Simulation summary

Ag_2 on clean rutile TiO2(110), lowest flat-lying form
functional: r2SCAN+rVV10
remark: depends on the slab's thickness
closest Ag···Ag contact within the cluster: 2.56 Å
d_min to surface O: 2.31 Å
Σq_Bader over the cluster atoms: 0.30 e
net Hirshfeld spin moment of the cluster: 0.0 μ_B
cluster–substrate binding energy excluding the relaxation of the detached cluster (positive = bound): 1.88 eV